DFT results

CdSnSeBr2 [Cmcm]
functional: derived from G0W0 with the Wannier-Mott model (from r²SCAN)
theoretical distance of the optical gap E_opt from 3.1 eV: 0.08 eV

cubic LiZnN [F-43m, no. 216]
functional: derived from G0W0 with the Wannier-Mott model (from r²SCAN)
theoretical distance of the optical gap E_opt from 3.1 eV: 1.15 eV